Calculations on a neutral Hf_{Zr} center in monoclinic HZO in P21/m (24-atom cell, from the pure elements) with GGA-PBEsol yield a defect formation enthalpy ΔHf of -0.07 eV.
With AM05, we obtain for a Ta_{Cr} center in tetragonal chromium disilicide in I4/mmm (1 in 9) a N(E) within ~0.4 eV of EF of 0.237 states/eV per atom.
With HSE, we obtain for monoclinic ScLuGe2O7 in C2 a calculated energy band gap of 5.88 eV.
With PET-OMat-S (machine-learned potential), we obtain for the (11-20) surface of NaSnP in P63mc (7.9 Å film) an E_surf of 0.49 J/m^2.
With rev-vdW-DF2, we obtain for a freestanding sheet of 2H-molybdenum ditelluride (2 layers) a cleaving energy of 0.38 J/m^2.
Calculations on a neutral V_{S} center in 2H-NbLiS2 in P63/mmc (32-atom cell, from the pure elements) with WC (remark: doubtful: it includes the strain energy of another functional's geometry) yield a defect formation enthalpy ΔHf of 4.19 eV.
With GGA-PBE, we obtain for B2 cobalt monosilicide a heat of formation of -0.41 eV per atom. When CoSi (cubic, P213) is measured, the formation enthalpy is -100.5 kJ/mol.
Calculations on tetragonal ScYAs2 in P4/mmm with GGA-PBEsol yield a heat of formation of -1.45 eV per atom.